First-principles data

| Formula | System | Method | Remark | Result |
|---|---|---|---|---|
| second transition state in the aqueous cleavage of the Al-O bond of Al(OH)2(H2O)-OSi(OH)3 (a cluster model of a silicate of Al) by HF | 3 further explicit waters, etchant at 1 mol/L, a path on which the metal first binds the new group; at this point: H transfer | ωB97M-V/SMD//B3LYP-D4 | - | Al–O(leaving group) Wiberg bond index 0.40; IAO partial charge of the central Al 1.51 e; q_IAO(leaving O) -0.97 e |
| gas-phase dissociation TaF4(NHMe)⁻ → TaF3(NHMe)⁻ + F | - | ωB97M-V//ωB97X-D3(BJ) | not checked against measurements | dissociation energy (T = 0 K) 5.58 eV |
| single gas-phase pair of neutral Ar and Pt atoms | ΔE = E_pair − ΣE_atom, lowest electronic state identified | scalar-relativistic PBE0 | not checked against measurements; lacks spin-orbit coupling, which matters here | E_int at R = 2.8 Å 0.054 eV |
| the reaction cyclo[CCH(O)CH2CH2CCHCH2CH2]* → cyclo[CCH(O)CH2CH2CCHCH2CH]* + H* on Rh(211) | - | RPBE//rev-vdW-DF2 | not checked against measurements | ΔE_rxn (species adsorbed separately) -0.47 eV |